| Formula | Symmetry | Case | Method | Remark | E_surf [J/m²] | lab value |
|---|---|---|---|---|---|---|
| (100)-oriented Cu3GaIr4Os2Ta2S16 surface | No. 121 | - | DFT (r2SCAN) | - | 0.7 | - |
| (331)-oriented cubic Sr2Si surface | No. 225 | - | DFT (r2SCAN) | - | 0.6 | - |
| SrNi5P3 | Cmcm | (112) surface, no spin | DFT (r2SCAN) | - | 1.4 | - |
| (100)-oriented MgB2C2 surface | No. 58 | - | DFT (r2SCAN) | may be polar | 1.8 | - |
| (001)-oriented CaHg3As6O18Br2 surface | No. 1 | - | DFT (r2SCAN) | - | 0.0 | - |
| (100)-oriented K2Mo2O7 surface | No. 15 | - | DFT (r2SCAN) | - | 0.2 | - |
| (11-20)-oriented TiVTe2 surface | No. 194 | - | r2SCAN+rVV10 | - | 0.9 | - |
| (001)-oriented NbIrCu surface | No. 62 | - | DFT (r2SCAN) | - | 2.5 | - |
| (120)-oriented Zr4Ru surface | No. 87 | - | DFT (r2SCAN) | - | 1.8 | - |
| LiPt2Al | P21 | (10-2) surface | DFT (r2SCAN) | - | 1.4 | - |
| Ta2Mn3Al | R-3m | (11-23) surface | DFT (r2SCAN) | - | 2.5 | - |
| BaTcO3 | Pm-3m | (310) surface | DFT (r2SCAN) | - | 1.5 | - |
| Zn2RhIr3S8 | P-43m | (211) surface | DFT (r2SCAN) | perhaps lowered by a distortion | 1.3 | - |
| SrMnRuO5 | C2 | (10-1) surface | DFT (r2SCAN) | - | 0.6 | - |
| (103)-oriented WGe2 surface | No. 139 | - | DFT (r2SCAN) | - | 1.8 | - |
| (20-1)-oriented Co2PdTa4Se12 surface | No. 12 | no spin | r2SCAN+rVV10 | - | 0.2 | - |
| (100)-oriented Cs4Au4InBi surface | No. 82 | - | DFT (r2SCAN) | - | 0.2 | - |
| (10-11)-oriented Nb2V3Ge surface | No. 166 | - | DFT (PBEsol) | - | 2.5 | - |
| (221)-oriented ZrO2 surface | No. 205 | - | DFT (r2SCAN) | perhaps lowered by a distortion | 1.1 | ZrO2 (monoclinic, P21/c): mean surface energy = 3.4 J/m² (surface enthalpy, anhydrous surface, averaged over facets, calorimetry on nanoparticles) |
| (11-2)-oriented MoCo surface | No. 11 | - | DFT (PBEsol) | - | 2.9 | - |
| (11-25)-oriented NiSi5 surface | No. 164 | no spin | DFT (r2SCAN) | - | 1.5 | - |
| (10-1)-oriented CuFe2SnC2O4F12 surface | No. 15 | - | r2SCAN+rVV10 | may be polar | 0.5 | - |
| (10-11)-oriented TaNb3Be4B4 surface | No. 187 | - | DFT (r2SCAN) | - | 3.7 | - |
| MgCrN2 | R-3m | (10-14) surface | DFT (r2SCAN) | - | 0.9 | - |